Simulation summary

DFT (PBEsol) predicts that Nb_4 on β-Mo2N-structured tetragonal W2N(001), bare surface (most stable structure located, not reacted with the substrate) (remark: the same calculation in r2SCAN+rVV10 missed its lab check; rests on an intact structure that is metastable against reacting with the surface; the program warned about an electronic state; the surface is metastable, as it has a lower form) has a binding energy per atom against free atoms (positive if bound) of 7.11 eV.
DFT (PBEsol) gives Sb_5 on unpassivated Si(100) p(2×2) (buckled-dimer reconstruction) (most stable structure located, not reacted with the substrate) (remark: the same calculation in r2SCAN+rVV10 missed its lab check) a binding energy per atom against free atoms (positive if bound) of 3.56 eV and an energy to split into adsorbed clusters of 3 and 2 atoms of -0.61 eV.
r2SCAN+rVV10 predicts that a 2-atom Mn cluster on bare InP(110) (lowest form found, unreacted with the surface) (remark: this method missed its lab check; an atom lies within the surface; a much lower form may have been missed; rests on an intact structure that is metastable against reacting with the surface; the heaped form may be barely stable, or a saddle) has a binding energy per atom against free atoms (positive if bound) of 2.60 eV.
DFT (PBEsol) gives an adsorbed tin cluster of 2 atoms on single-layer MoTe2 (most stable structure located, not reacted with the substrate) (remark: the same calculation in r2SCAN+rVV10 missed its lab check; the program warned about an electronic state) a binding energy per atom against free atoms (positive if bound) of 2.17 eV.